First-principles data

Within PBEsol, Ta<sub>2</sub>NbW<sub>3</sub> (Cmmm) is found to have a mean atomic volume of 16.5 Å^3/atom.